NaMgScI6 (P312); PBEsol (remark: without LO-TO splitting); ω_max(Γ) 246 cm⁻¹